DFT results

At the r²SCAN level, trigonal Na2SO3 (sodium sulphite) [P-3] shows a bulk modulus K of 47 GPa.
At the r²SCAN level, monoclinic Ba3InSi [C2/m] shows a bulk modulus K of 17 GPa.